First-principles data

formula, system, theory, remark, result
regular-density glassy SiO2 (structure created by bond switching), "reaction Si-O + NH3 → Si-NH2 + H-O of one molecule with one Si-O bond, for one 1.63 Å Si–O bond chosen for its low-energy transition state, attacked Si coordinated by 4 O, leaving O by 2 Si, Si–O–Si angle 133°", PBE0-D3(BJ) on r2SCAN+rVV10 geometries, "barely checked against measurements; the glass is a bond-switching model; probably about 0.2 eV too low, to judge by coupled cluster on molecules", E(TS) − E(free molecule) − E(empty glass) 0.57 eV
amorphous Al2O3 with 7.2 OH per nm², "reaction [C2H5O]* + Mo(PhEt)2 → [C2H5O]Mo(PhEt)* + PhEt (Mo(PhEt)2 = bis(ethylbenzene)molybdenum) at a full inhibitor layer of ethanol (bound by EtOH + OH* → C2H5O* + H2O; 5.4 per nm²), 1.11 nm² cell", HSE06-D3(BJ)//r2SCAN+rVV10, not checked against measurements; an unconfirmed saddle; one patch of a glass that a learned potential made; the slab has a lower form, saddle-point energy relative to the isolated reactants 2.27 eV
bare Ru(0001), "reaction Ru(acac)2(CO)2 → Ru(acac)2(CO)* + CO* (Ru(acac)2(CO)2 = bis(acetylacetonato)dicarbonylruthenium) at a full inhibitor layer of aniline (bound by aniline → C6H6N* + ½ H2; 1.9 per nm²), less one molecule per cell,, 1.57 nm² cell", r2SCAN+rVV10, not checked against measurements, "saddle-point energy relative to the isolated reactants -3.05 eV; activation barrier from the adsorbed state 0.10 eV; shift of the transition-state energy by the inhibitor, inhibited less uninhibited surface, each at its best site 0.77 eV; reaction energy to the adsorbed products, relative to the separated reactants -3.57 eV"
bare Mo(110) slab, "reaction Mo(PhEt)2 → Mo(PhEt)* + PhEt* (Mo(PhEt)2 = bis(ethylbenzene)molybdenum) at a full inhibitor layer of butanal (bound by butanal → C4H7O* + ½ H2; 5.9 per nm²), 1.54 nm² of surface per supercell", rev-vdW-DF2//r2SCAN+rVV10, "not checked against measurements; a surface atom is drawn up, over an unknown barrier; from a constrained structure, not a true saddle", "saddle-point energy relative to the isolated reactants 8.28 eV; activation barrier from the adsorbed state 8.86 eV; shift of the transition-state energy by the inhibitor, inhibited less uninhibited surface, each at its best site 11.18 eV"
amorphous Si3N4 with 4.3 NH2 and 4.3 NH per nm², "reaction N-H* + MoCl5 → N-MoCl4* + HCl at a full inhibitor layer of CF3COOH (bound by CF3COOH + NH2* → C2O2F3* + NH3; 3.4 per nm²), less one molecule per cell,, 1.16 nm² cell", HSE06-D3(BJ)//r2SCAN+rVV10, not checked against measurements; its edge-sharing tetrahedra may be unusually reactive; one patch of a glass that a learned potential made; the slab has a lower form, "saddle-point energy relative to the isolated reactants 0.20 eV; activation barrier from the adsorbed state 1.34 eV; shift of the transition-state energy by the inhibitor, inhibited less uninhibited surface, each at its best site 1.47 eV; reaction energy to the adsorbed products, relative to the separated reactants -0.06 eV; reaction energy from the separated reactants to the separated products -0.15 eV"
amorphous HfO2 with 6.7 OH per nm², "reaction O-H* + Hf(MeCp)2Me2 → O-Hf(MeCp)2Me* + CH4 (Hf(MeCp)2Me2 = dimethylbis(methylcyclopentadienyl)hafnium) at a full inhibitor layer of bis(dimethylamino)dimethylsilane (bound by SiMe2(NMe2)2 + H* → SiC4H12N* + C2H7N; 1.7 per nm²), 1.19 nm² cell", ωB97M-V//r2SCAN+rVV10, not checked against measurements; one patch of a glass that a learned potential made, "saddle-point energy relative to the isolated reactants 0.87 eV; shift of the transition-state energy by the inhibitor, inhibited less uninhibited surface, each at its best site 1.30 eV; reaction energy to the adsorbed products, relative to the separated reactants -1.87 eV; reaction energy from the separated reactants to the separated products -1.50 eV"
bare W(110), "reaction Ta(NMe2)5 → Ta(NMe2)4* + NMe2* (Ta(NMe2)5 = pentakis(dimethylamido)tantalum) at a full inhibitor layer of butanethiol (bound by BuSH → C4H9* + S* + ½ H2; 2.7 per nm²), less one molecule per cell,, 1.48 nm² cell", r2SCAN+rVV10, "not checked against measurements; from a constrained structure, not a true saddle; the inhibitors move aside, over an unknown barrier", "saddle-point energy relative to the isolated reactants -0.01 eV; activation barrier from the adsorbed state 1.23 eV; shift of the transition-state energy by the inhibitor, inhibited less uninhibited surface, each at its best site 2.54 eV"
bare Cu(111) slab, "reaction [C2H3O2]* + Ru(dmbd)(CO)3 → [C2H3O2]Ru(dmbd)(CO)2* + CO (Ru(dmbd)(CO)3 = tricarbonyl(2,3-dimethylbutadiene)ruthenium) at a full inhibitor layer of acetic acid (bound by AcOH → C2H3O2* + ½ H2; 6.7 per nm²), less one molecule per cell,, 1.48 nm² of surface per supercell", r2SCAN+rVV10, not checked against measurements; an unconfirmed saddle, saddle-point energy relative to the isolated reactants 1.44 eV; activation barrier from the adsorbed state 2.07 eV
pristine TiN(100), "reaction Ru(chd)(CO)3 → Ru(chd)(CO)2* + CO* (Ru(chd)(CO)3 = tricarbonyl(1,3-cyclohexadiene)ruthenium) at a full inhibitor layer of butylphosphonic acid (bound by BuPO3H2 → PC4H10O3* + ½ H2; 5.6 per nm²), less one molecule per cell,, 1.78 nm² of surface per supercell", r2SCAN+rVV10, "not checked against measurements; from a constrained structure, not a true saddle", "saddle-point energy relative to the isolated reactants 3.65 eV; activation barrier from the adsorbed state 4.23 eV; shift of the transition-state energy by the inhibitor, inhibited less uninhibited surface, each at its best site 4.57 eV"